First-principles data

Formula	Case	Method	Remark	Binding energy relative to the solute's most stable bulk Ru site, negative when bound [eV]
interstitial O at the asymmetric 86° grain boundary (8 -9 1 5)/(4 -3 -1 -15) in hcp Ru	site ranked 74 of 143 from the most stable by a learned potential, 0.97 solute atoms per nm²	DFT (r2SCAN)	not checked against measurements	-0.95